Calculated properties

At the r2SCAN+rVV10//rev-vdW-DF2 level, the reaction Ru(dmpd)2* → Ru(CH3C(CH)CHC(CH2)CH3)(dmpd)* + H* on Ru(10-15) (dmpd: 2,4-dimethylpentadienyl) (remark: this method puts whole depositions too far uphill) shows a ΔE_rxn (species adsorbed separately) of -1.69 eV.